1. underdense amorphous InGaZnO$_4$ of density 5.24 g/cm³, O atom (bonded to 2 In and 2 Zn at 1.98 to 2.19 Å), defect-free, quenched sample 2: HSE06 on r2SCAN geometries (remark: such values missed their lab check; a learned potential made the glass) quadrupole coupling C_Q of ¹⁷O -2.25 MHz